First-principles data

Calculations on a Ga atom (bonded to 4 O; 3.31 Å from the defect) at an O vacancy (charge 0; the missing O was bonded to 3 Ga; nearest metals Ga at 1.4 Å, Ga at 2.2 Å, Ga at 2.8 Å, Zn at 3.3 Å and Ga at 3.3 Å) in amorphous gallium-zinc oxide (2:1 Ga:Zn) with r2SCAN meta-GGA (remark: such values missed their lab check; a learned potential made the glass) yield a ⁷¹Ga QCC (C_Q) of -13.7 MHz and an electric-field-gradient (EFG) asymmetry η of 0.44.